Simulation summary

[r2SCAN] YbAuCd in Pnma: λ_dip (reflectance) = 550 nm, R at the reflectance dip = 58 %
[r2SCAN+rVV10] PdN2Se in Cmcm: CIE L* = 57, CIELAB red-green coordinate a* = 13, CIELAB b* (+ yellow, − blue) = 3, CIE 1976 a,b chroma = 13
[r2SCAN+rVV10 shifted to the HSE06 gap] LiSr2PaS5 in Cmc21, No. 36: refractive index at 589 nm for light polarized along a = 2.57, refractive index for 589 nm light polarised parallel to the b-axis = 2.65, refractive index for 589 nm light polarised parallel to the c-axis = 2.40
[r2SCAN] Nb2Ge in I4/mcm, No. 140: ħω_p (intraband, unscreened) = 3.44 eV, lowest of the three principal unscreened plasma energies = 3.11 eV, ħω of the lowest plasmon = 19.66 eV, plasmonic quality factor −ε1/ε2 at 633 nm = 0.01, fraction of incident sunlight absorbed by an opaque specimen = 42 %, luminous transmittance of a 10 nm thick film = 20 %
[r2SCAN] In4Ga2Bi in Cmmm, No. 65: density of states at the Fermi level = 0.43 per eV per atom
[r2SCAN] MnAu6Ge in I4/mmm, No. 139: Ge 4p electron count per atom (filled states) = 2.9, barycentre of the filled part of the Ge 4p band referenced to the Fermi energy = -4.12 eV
[r2SCAN+rVV10] NaCuIn2Se4 in I-4, No. 82: electric field gradient (EFG) Vzz at sodium nuclei = 0.022 ×10²¹ V/m², ηQ(Na) = 0.00, absolute value of the nuclear quadrupole coupling constant of sodium = 0.055 MHz, highest Na NQR frequency = 0.028 MHz, electric field gradient (EFG) Vzz at copper nuclei = 1.87 ×10²¹ V/m², ηQ(Cu) = 0.00
[r2SCAN] GaW4S8 in F-43m: ħω_p (intraband, unscreened) = 1.02 eV, ħω of the lowest plasmon = 22.61 eV, fraction of incident sunlight absorbed by an opaque specimen = 68 %, luminous transmittance of a 10 nm thick film = 48 %, average interband contribution to Im(ε) in the 800–2500 nm range = 1.1